crystal; system; method; remark; result
bare (100)-oriented silicon surface with asymmetric dimers in a primitive (2×2) pattern; "Si atom (in I2Si; bonded to 2 I, and to Si of the surface) of reacted SiI4 (split into I2Si (on Si) and 2 × I (on Si)), coverage 0.85 per nm²"; r2SCAN ΔSCF on r2SCAN+rVV10 geometries; "its lab check passed, but had no case like this; other products may be lower"; "Si 2p3/2 binding energy (referenced to the vacuum level of the adsorbate-free surface, calibrated to one measured line) 105.67 eV; Si 2p3/2 binding energy shift relative to the substrate peak 1.42 eV; initial-state Si 2p3/2 chemical shift referenced to the substrate signal 1.10 eV; final-state (screening) contribution to the Si 2p3/2 binding energy shift from the substrate line 0.32 eV"
dried a-SiO2 with strained, exposed Si atoms and 1.4 free OH groups per nm²; "surface Si atom (bonded to 3 O, and to F of the adsorbate; 1.2 Å below the adsorbate-free surface's top heavy atom) beside reacted F2 (split into 2 × F (on Si)), coverage 0.69 per nm²"; PBEsol ΔSCF on r2SCAN+rVV10 geometries; "its lab check passed, but had no case like this; one small patch, and a learned potential made the glass; the surface is metastable, as it has a lower form; other products may be lower"; "Si 2p3/2 binding energy (referenced to the vacuum level of the adsorbate-free surface, calibrated to one measured line) 108.98 eV; Si 2p3/2 binding energy shift relative to the substrate peak 0.41 eV"